Computed values

| crystal | case | functional | remark | quadrupole coupling C_Q of ¹⁷O [MHz] |
|---|---|---|---|---|
| a-InGaZnO₄ (low density, 4.75 g/cc) | O atom (bonded to 1 Ga and 2 Zn; 2.62 Å from the defect) at an O vacancy (charge +2; the missing O was bonded to 2 In and 2 Zn; nearest metals Zn at 1.9 Å, Zn at 2.3 Å, In at 2.3 Å, In at 3.0 Å and Zn at 3.3 Å) | LAK on r2SCAN geometries | such values missed their lab check; a learned potential made the glass; the structure isn't a minimum in HSE06; includes a lasting rearrangement of the glass | 5.16 |